Calculated properties

Formula	Symmetry	System	Theory	Calculated E_g (direct) [eV]
monoclinic Ta2SnO6	C2/c	-	HSE06 hybrid DFT	3.147
hexagonal LuNaO2	P63/mmc	+2% [1-100] uniaxial strain, lateral dimensions fixed	HSE06 hybrid DFT	5.143